Simulation summary

Formula  Case  Theory  Remark  Height of N relative to the top atomic plane of the clean surface [angstrom]  Minimum N–Si interatomic distance [angstrom]  Minimum N–Ni interatomic distance [angstrom]  Distance d_N–N to the nearest neighbouring N of the overlayer [angstrom]  Bader net atomic charge Q(N) [e]
subsurface N interstitial at the Si-terminated NiSi2(111) surface  least strongly bound atom of the N adlayer (5.9 nm⁻², 3 per cell), lowest-energy site at a depth of 2.58 to 5.16 Å, other adatoms remaining on the surface  rev-vdW-DF2  the layer reconstructs the surface, and other reconstructions may be lower; a whole plane shifted sideways, so it may depend on the slab's size  -3.38  1.76  1.97  4.97  -2.08